1. solid Eu(diglyme)(hfac)3, molecular solid, space group P21/c, 4 f.u. per primitive cell, ordered approximation to the disordered crystal: rev-vdW-DF2 density 2.036 g/cm³, lattice constant along the unique axis 15.353 Å
2. O-deficient, Mg-doped monoclinic Hf<sub>0.75</sub>Zr<sub>0.25</sub>O<sub>2</sub> (P21/c), 3.12% of cation sites holding Mg and 1.56% of O sites empty for charge neutrality, unstressed, disorder represented by a single Hf<sub>23</sub>Zr<sub>8</sub>MgO<sub>63</sub> quasirandom cell: r2SCAN+rVV10 density 8.839 g/cm³, effective polar phonon frequency 348 cm-1
3. amorphous solid Ru<sub>72</sub>Al<sub>18</sub>O<sub>10</sub>, from a melt-quench simulation: PBEsol (remark: its elements have begun to separate, so it may depend on the cell's size; a learned potential made the glass) density 9.86 g/cm³
4. tetragonal P42/nmc Hf<sub>0.25</sub>Zr<sub>0.75</sub>O<sub>2</sub> with Mg substituting 3.12% of the cation sites and charge-compensating vacancies on 1.56% of the O sites, unstressed, disorder represented by a single Zr<sub>24</sub>Hf<sub>7</sub>MgO<sub>63</sub> quasirandom cell: r2SCAN+rVV10 density 6.966 g/cm³, effective polar phonon frequency 196 cm-1